{"compound": "breithauptite (NiSb)", "space_group": "P63/mmc", "method": "GGA-PBE", "a [angstrom]": 3.969, "cell parameter along the c axis [angstrom]": 5.161, "volumetric mass density [g cm⁻³]": 8.510, "mean nearest-neighbour distance [angstrom]": 2.605, "shortest Sb–neighbor distance in the first coordination shell [angstrom]": 2.630, "longest Sb–X distance (X = first-shell neighbor) [angstrom]": 2.630, "experiment": "a = 3.92 Å (NiAs type), density = 8.74 g/cm³ (breithauptite, X-ray density)"}
{"compound": "lanthanum lutetium oxide", "space_group": "P3m1", "system": "[11-20] axis strained uniaxially by -0.75%", "method": "GGA-PBEsol", "a [angstrom]": 3.742, "cell parameter along the c axis [angstrom]": 5.858, "volumetric mass density [g cm⁻³]": 8.521, "mean nearest-neighbour distance [angstrom]": 2.253, "shortest La–neighbor distance in the first coordination shell [angstrom]": 2.319, "longest La–X distance (X = first-shell neighbor) [angstrom]": 2.622}
{"compound": "L10 NiFe", "space_group": "P4/mmm", "system": "-0.8% uniaxial strain along [001]", "method": "GGA-PBEsol", "a [angstrom]": 2.474, "cell parameter along the c axis [angstrom]": 3.505, "volumetric mass density [g cm⁻³]": 8.863, "mean nearest-neighbour distance [angstrom]": 2.474, "shortest Fe–neighbor distance in the first coordination shell [angstrom]": 2.474, "longest Fe–X distance (X = first-shell neighbor) [angstrom]": 2.476, "experiment": "unstrained NiFe (tetrataenite, P4/mmm): density = 8.275 g/cm³ (calculated from cell); unstrained NiFe (tetrataenite, tetraauricupride type, P4/mmm): a = 2.533, c = 3.582 Å (primitive tetragonal cell, Z=1)"}
{"compound": "MgZnO2", "space_group": "P-4m2", "system": "at 4 GPa", "method": "GGA-PBEsol", "a [angstrom]": 3.224, "cell parameter along the c axis [angstrom]": 4.421, "volumetric mass density [g cm⁻³]": 4.397, "mean nearest-neighbour distance [angstrom]": 1.951}
{"compound": "GaInSb2", "space_group": "Cm", "system": "atomic ordering with R3m symmetry", "method": "GGA-PBEsol", "a [angstrom]": 23.24, "b lattice parameter [angstrom]": 4.472, "cell parameter along the c axis [angstrom]": 7.753, "volumetric mass density [g cm⁻³]": 5.625, "mean nearest-neighbour distance [angstrom]": 2.693}
{"compound": "Al2NP", "space_group": "R3m", "system": "biaxial ε_∥ = +1%, (11-20) plane", "method": "GGA-PBEsol", "a [angstrom]": 3.466, "cell parameter along the c axis [angstrom]": 17.61, "volumetric mass density [g cm⁻³]": 2.712, "mean nearest-neighbour distance [angstrom]": 2.034, "shortest Al–neighbor distance in the first coordination shell [angstrom]": 1.911, "longest Al–X distance (X = first-shell neighbor) [angstrom]": 2.079}
{"compound": "chalcopyrite copper indium sulfide", "space_group": "I-42d", "method": "GGA-PBE", "a [angstrom]": 5.580, "cell parameter along the c axis [angstrom]": 11.24, "volumetric mass density [g cm⁻³]": 4.603, "mean nearest-neighbour distance [angstrom]": 2.380, "minimum nearest-neighbour distance for Cu [angstrom]": 2.335, "experiment": "a = 5.528, c = 11.08 Å (chalcopyrite, 298 K), density = 4.75 g/cm³ (chalcopyrite)"}
{"compound": "GaInSTe", "space_group": "Fmmm", "system": "P = 1 GPa", "method": "r²SCAN", "a [angstrom]": 6.911, "b lattice parameter [angstrom]": 10.87, "cell parameter along the c axis [angstrom]": 11.42, "volumetric mass density [g cm⁻³]": 5.327, "mean nearest-neighbour distance [angstrom]": 2.776}
{"compound": "silicon diselenide", "space_group": "C2", "system": "biaxial ε_∥ = -1%, (001) plane", "method": "GGA-PBEsol", "a [angstrom]": 8.610, "b lattice parameter [angstrom]": 9.973, "cell parameter along the c axis [angstrom]": 8.596, "volumetric mass density [g cm⁻³]": 3.413, "mean nearest-neighbour distance [angstrom]": 2.289, "shortest Si–neighbor distance in the first coordination shell [angstrom]": 2.272, "experiment": "unstrained SiSe2 (Ibam): density = 3.65 g/cm³"}
{"compound": "In4SSe2Te", "space_group": "P3m1", "method": "PBE+D3(BJ)", "a [angstrom]": 4.073, "cell parameter along the c axis [angstrom]": 16.64, "volumetric mass density [g cm⁻³]": 5.397, "mean nearest-neighbour distance [angstrom]": 2.680}
{"compound": "MoW", "space_group": "Cmmm", "system": "[001] axis strained uniaxially by +0.5%", "method": "GGA-PBEsol", "a [angstrom]": 3.139, "b lattice parameter [angstrom]": 4.433, "cell parameter along the c axis [angstrom]": 4.476, "volumetric mass density [g cm⁻³]": 14.92, "mean nearest-neighbour distance [angstrom]": 2.716, "shortest W–neighbor distance in the first coordination shell [angstrom]": 2.716}
{"compound": "CdGeH2O4", "space_group": "Pm", "system": "biaxial ε_∥ = +1%, (001) plane", "method": "GGA-PBEsol", "a [angstrom]": 4.623, "b lattice parameter [angstrom]": 3.063, "cell parameter along the c axis [angstrom]": 5.110, "volumetric mass density [g cm⁻³]": 5.769, "mean nearest-neighbour distance [angstrom]": 1.403, "longest Cd–X distance (X = first-shell neighbor) [angstrom]": 2.831}